{"formula": "Al3PSb2", "sg": "Imm2", "case": "(100) surface, 4.2 Å film", "xc": "GGA-PBEsol", "electron affinity [eV]": 3.83}
{"formula": "LiNbO3 (lithium niobate)", "sg": "C2/c", "case": "(001)-oriented surface, 9.8 Å slab", "lab value": "LiNbO3 (R3c): electron affinity 1.5 eV", "xc": "WC", "electron affinity [eV]": 3.12}
{"formula": "TiO2", "sg": "P3221", "case": "(10-11) surface, 7.8 Å film", "lab value": "TiO2 (phase not stated): electron affinity 4 eV", "xc": "GGA-PBEsol", "electron affinity [eV]": 4.46}
{"formula": "In2CS", "sg": "P3m1", "case": "(11-20) surface, 7.6 Å film", "xc": "HSE06 hybrid DFT", "electron affinity [eV]": 4.10}